{"compound": "AuMg6Zn", "space_group": "I4/mmm", "method": "MACE-MPA-0 (machine-learned potential)", "G_Hill [GPa]": 17.43, "Hill-averaged Young's modulus [GPa]": 46.12, "single-crystal elastic constant C11 [GPa]": 73.14, "single-crystal elastic constant C12 [GPa]": 17.92, "single-crystal elastic constant C13 [GPa]": 40.22, "single-crystal elastic constant C33 [GPa]": 48.46}
{"compound": "CaN2Si", "space_group": "Pna2_1", "system": "arsenic-for-nitrogen substitution (site 2 of 2), 1 out of 16", "method": "DFT (PBEsol)", "calculated max. energy gap near EF [eV]": 2.684, "calculated HOMO-LUMO energy gap ΔEHL [eV]": 2.684, "experiment": "undoped CaN2Si (orthorhombic, Pbca): optical gap 4.16 eV (powder, diffuse reflection spectrum)"}
{"compound": "F6MgPd", "space_group": "R-3", "system": "(10-10) surface plane, film thickness 4.3 Å", "method": "HISS", "EA [eV]": 8.05}
{"compound": "Co3Ir3Mn3Pb2Si", "space_group": "Imm2", "method": "hybrid DFT (HSE06)", "ΔHf [eV per atom]": -0.27}
{"compound": "AlIn2PSb2", "space_group": "P3m1", "system": "neutral antimony vacancy (site 2 of 4), 48-atom supercell, elemental reference states", "method": "r2SCAN-L", "remark": "doubtful: it includes the strain energy of another functional's geometry", "ΔEf [eV]": 1.88}
{"compound": "Au2GdSi2", "space_group": "P4/nmm", "system": "neutral silicon antisite on the gold site (4-fold site), 30-atom supercell, elemental reference states", "method": "DFT (r2SCAN)", "remark": "doubtful: it includes the strain energy of another functional's geometry", "ΔEf [eV]": 1.30}
{"compound": "BrClH4La2", "space_group": "P2/m", "method": "HSE06+D3", "atomic volume [A^3/atom]": 18.1}
{"compound": "Ti4CoZn3", "space_group": "P4/mmm", "method": "DFT (r2SCAN)", "a-axis lattice constant [Å]": 3.053, "unit-cell parameter c [Å]": 12.53}
{"compound": "Cu4HfZn4", "space_group": "I4/mmm", "system": "gallium-for-zinc substitution, 1 out of 12", "method": "DFT (r2SCAN)", "average DOS within approximately ±0.4 eV of the Fermi level [states/eV per atom]": 0.318}
{"compound": "As2LaZn", "space_group": "P4/nmm", "method": "GAM", "remark": "doubtful", "average DOS within approximately ±0.2 eV of the Fermi level [states/eV per atom]": 0.492}
{"compound": "AuPt9Rh2", "space_group": "P4/mmm", "system": "silver-for-rhodium substitution, 1 out of 4", "method": "DFT (PBEsol)", "ΔE_sub [eV]": 0.13}
{"compound": "Ge2SbSe3", "space_group": "P2_1/m", "method": "r2SCAN+rVV10", "ΔHf [eV per atom]": -0.15}